First-principles data

According to the Bethe-Salpeter equation (on r2SCAN's bands, from G0W0's gap), K2TiO3 (No. 63) (gap: G0W0) has a calculated optical gap (first bright exciton, based on the G₀W₀ band gap) of 4.53 eV.